First-principles data

| formula | symmetry | system | theory | remark | result |
|---|---|---|---|---|---|
| hexagonal Tb6CrTe2 | P-62m | double counting: fixed, bands: r2scan, kelvin: 600 | r2SCAN+DMFT at 600 K with a fixed double counting, paramagnetic | 4f levels left out; 4f moments left out | Eg (DMFT, paramagnetic) 0.0 eV; DMFT local moment m_loc on long timescales 2.07 Bohr magnetons; instantaneous on-site magnetic moment m_inst (DMFT) 2.89 Bohr magnetons |
| cubic Co3In7 | Im-3m | double counting: fixed, bands: r2scan, kelvin: 600 | r2SCAN+DMFT at 600 K with a fixed double counting, paramagnetic | - | Eg (DMFT, paramagnetic) 0.0 eV |